First-principles data

LAK on r2SCAN geometries gives an H atom (neighbours Zn at 1.64 Å (which has 3 O), In at 2.18 Å (5 O); nearest O at 2.56 and 2.60 Å) at interstitial H (charge -1; as H on metal; nearest metals Zn at 1.6 Å, In at 2.2 Å, Zn at 2.4 Å, Zn at 3.1 Å and In at 3.3 Å) in non-crystalline In-Zn oxide of metal composition In:Zn = 1:2 (remark: such values missed their lab check, which had only other elements; a learned potential made the glass; usually not the lowest form at this charge) a quadrupole coupling C_Q of ²H of 0.043 MHz and a field-gradient asymmetry η of 0.44. r²SCAN predicts that an H atom (neighbours In at 1.86 Å (which has 4 O), In at 2.17 Å (5 O); nearest O at 2.39 and 2.51 Å) at interstitial H (charge -1; as H on metal; nearest metals In at 1.9 Å, In at 2.2 Å, In at 2.7 Å, In at 2.8 Å and Ga at 2.9 Å) in amorphous In-Ga-Zn-O (In:Ga:Zn = 3:2:1) (remark: such values missed their lab check, which had only other elements; a learned potential made the glass; usually not the lowest form at this charge) has a quadrupole coupling C_Q of ²H of 0.041 MHz and a field-gradient asymmetry η of 0.39. LAK on r2SCAN geometries predicts that an H atom (neighbours Ga at 1.72 Å (which has 4 O), Ga at 1.73 Å (3 O); nearest O at 2.73 and 2.81 Å) at an O vacancy holding one H (charge -1; as H on metal; the missing O was bonded to 2 Ga and 1 Zn; nearest metals Ga at 1.8 Å, Ga at 1.9 Å, Ga at 3.1 Å, Ga at 3.1 Å and Zn at 3.3 Å) in non-crystalline Ga-Zn oxide of metal composition Ga:Zn = 2:1 (remark: such values missed their lab check, which had only other elements; a learned potential made the glass; metals trap two of the electrons) has a quadrupole coupling C_Q of ²H of 0.075 MHz and a field-gradient asymmetry η of 0.19. HSE06 on r2SCAN geometries gives an H atom (neighbours Zn at 1.59 Å (which has 3 O), Zn at 1.90 Å (3 O); nearest O at 2.57 and 2.81 Å) at an O vacancy holding one H (charge -1; as H on metal; the missing O was bonded to 1 Ga and 2 Zn; nearest metals Zn at 1.4 Å, Ga at 1.8 Å, Zn at 2.0 Å, Zn at 3.4 Å and In at 3.6 Å) in amorphous In-Ga-Zn-O (In:Ga:Zn = 1:1:4) (remark: such values missed their lab check, which had only other elements; a learned potential made the glass; it may ionize in a larger cell; metals trap two of the electrons, and in HSE06 such forms are almost never as stable as charge +1) a quadrupole coupling C_Q of ²H of 0.062 MHz and a field-gradient asymmetry η of 0.29. LAK on r2SCAN geometries gives an H atom (neighbours In at 1.89 Å (which has 4 O), In at 1.98 Å (6 O); nearest O at 2.41 and 2.48 Å) at interstitial H (charge -1; as H on metal; nearest metals In at 1.9 Å, In at 2.0 Å, In at 2.9 Å, Zn at 3.1 Å and Zn at 3.4 Å) in non-crystalline In-Zn oxide of metal composition In:Zn = 5:1 (remark: such values missed their lab check, which had only other elements; a learned potential made the glass; usually not the lowest form at this charge) a quadrupole coupling C_Q of ²H of 0.034 MHz and a field-gradient asymmetry η of 0.81. r²SCAN gives an H atom (neighbours In at 1.77 Å (which has 5 O); nearest O at 2.78 and 2.90 Å) at interstitial H (charge -1; as H on metal; nearest metals In at 1.8 Å, In at 2.7 Å, Zn at 2.8 Å, Zn at 2.9 Å and Zn at 3.5 Å) in amorphous In-Ga-Zn-O (In:Ga:Zn = 2:1:1) (remark: such values missed their lab check, which had only other elements; a learned potential made the glass; usually not the lowest form at this charge) a quadrupole coupling C_Q of ²H of 0.057 MHz and a field-gradient asymmetry η of 0.01. HSE06 on r2SCAN geometries predicts that an H atom (neighbours Zn at 1.70 Å (which has 4 O), Zn at 1.74 Å (4 O), In at 2.39 Å (3 O); nearest O at 2.74 and 2.82 Å) at an O vacancy holding one H (charge -1; as H on metal; the missing O was bonded to 2 In and 1 Zn; nearest metals In at 1.4 Å, In at 2.0 Å, Zn at 3.1 Å, Zn at 3.2 Å and In at 3.7 Å) in non-crystalline In-Zn oxide of metal composition In:Zn = 2:1 (remark: such values missed their lab check, which had only other elements; a learned potential made the glass; metals trap two of the electrons, and in HSE06 such forms are almost never as stable as charge +1; includes a lasting rearrangement of the glass; the sign means little, as η is near 1) has a quadrupole coupling C_Q of ²H of -0.042 MHz and a field-gradient asymmetry η of 0.94. r²SCAN gives an H atom (neighbours Ga at 1.69 Å (which has 4 O), Ga at 1.87 Å (3 O); nearest O at 2.54 and 2.59 Å) at an O vacancy holding two H (charge 0; as two H on metals; the missing O was bonded to 2 Ga and 1 Zn; nearest metals Ga at 1.7 Å, Ga at 1.9 Å, Zn at 2.0 Å, Ga at 3.0 Å and Ga at 3.2 Å) in amorphous Ga-Zn oxide (Ga:Zn = 5:1) (remark: such values missed their lab check, which had only other elements; a learned potential made the glass) a quadrupole coupling C_Q of ²H of 0.057 MHz and a field-gradient asymmetry η of 0.20. LAK on r2SCAN geometries gives an H atom (neighbours In at 1.78 Å (which has 4 O), Zn at 1.80 Å (3 O); nearest O at 2.48 and 2.57 Å) at an O vacancy holding one H (charge -1; as H on metal; the missing O was bonded to 2 In and 1 Ga; nearest metals In at 1.9 Å, Ga at 1.9 Å, In at 2.4 Å, Zn at 2.6 Å and Zn at 3.3 Å) in amorphous In-Ga-Zn oxide (In:Ga:Zn = 2:1:3) (remark: such values missed their lab check, which had only other elements; a learned potential made the glass; it may ionize in a larger cell; metals trap two of the electrons, and in HSE06 such forms are almost never as stable as charge +1) a quadrupole coupling C_Q of ²H of 0.070 MHz and a field-gradient asymmetry η of 0.21. HSE06 on r2SCAN geometries predicts that an H atom (of a hydroxyl; nearest O at 0.987 and 1.89 Å; its O has Zn at 2.06 Å (which has 4 O), Zn at 2.09 Å (4 O), In at 2.27 Å (4 O)) at an O vacancy holding two H (charge +2; as one H on metal and a hydroxyl; the missing O was bonded to 2 In, 1 Ga and 1 Zn; nearest metals In at 2.2 Å, Zn at 2.2 Å, In at 2.3 Å, Ga at 2.3 Å and In at 3.4 Å) in amorphous In-Ga-Zn-O (In:Ga:Zn = 5:1:3) (remark: such values missed their lab check, which had only other elements; a learned potential made the glass) has a quadrupole coupling C_Q of ²H of 0.235 MHz and a field-gradient asymmetry η of 0.02. r²SCAN gives an H atom (neighbours Ga at 1.68 Å (which has 3 O), Ga at 1.69 Å (3 O); nearest O at 2.66 and 2.79 Å) at an O vacancy holding one H (charge +1; as H on metal; the missing O was bonded to 2 Ga and 1 Zn; nearest metals Ga at 1.8 Å, Ga at 1.8 Å, Zn at 2.6 Å, Zn at 3.2 Å and Ga at 3.4 Å) in amorphous In-Ga-Zn-O (In:Ga:Zn = 1:3:6) (remark: such values missed their lab check, which had only other elements; a learned potential made the glass) a quadrupole coupling C_Q of ²H of 0.078 MHz and a field-gradient asymmetry η of 0.33. LAK on r2SCAN geometries gives an H atom (neighbours Zn at 1.66 Å (which has 3 O), Zn at 1.70 Å (3 O); nearest O at 2.61 and 2.67 Å) at an O vacancy holding one H (charge -1; as H on metal; the missing O was bonded to 4 Zn; nearest metals Zn at 1.7 Å, Zn at 2.0 Å, Zn at 2.3 Å, Zn at 2.7 Å and Zn at 3.3 Å) in non-crystalline Ga-Zn oxide of metal composition Ga:Zn = 1:2 (remark: such values missed their lab check, which had only other elements; a learned potential made the glass; it may ionize in a larger cell; metals trap two of the electrons, and in HSE06 such forms are almost never as stable as charge +1; includes a lasting rearrangement of the glass) a quadrupole coupling C_Q of ²H of 0.069 MHz and a field-gradient asymmetry η of 0.29.